DFT results

compound & symmetry & system & functional & result \\
\hline
Sb$_3$AsS$_3$ & R$\bar{3}$m, No. 166 & -0.75% biaxial strain in the (0001) plane & r²SCAN+D3(BJ) & density of states within about 0.4 eV of the Fermi energy 0.101 states/eV per atom; E$_{strain}$ 0.924 meV atom⁻¹; average in-plane normal stress (+ tensile, − compressive) -0.758 GPa \\
Y$_2$Ag$_2$ZrSnS$_8$ & C2/m, No. 12 & - & MACE-MPA-0 (machine-learned potential) & formation enthalpy -1.18 eV per atom \\